| Compound | Symmetry | Case | Method | Electron affinity [eV] |
|---|---|---|---|---|
| thortveitite (Sc2Si2O7) | C2/m | (110) surface, 10.1 Å film | PBEsol | 3.03 |